Calculated properties

Mg4STe2Se in Pm by HISS → bulk modulus K 45 GPa